{"compound": "H on O's site in a stack of amorphous Al2O3 between TiN(001) electrodes with 5.2 more O per nm²", "system": "within the amorphous Al2O3 layer, d = 8.8 Å from the electrode's outermost plane, interface 1, 3 Al neighbours, 8.6×10¹³ cm^-2", "method": "HSE06", "remark": "one site in one model; includes another atom's leaving its site; includes a wider rearrangement of the stack; a lone defect's would differ; not checked against measurements", "E_form (E_F = electrode Fermi level, μ referenced to molecular H2 and O2) [eV]": 3.84}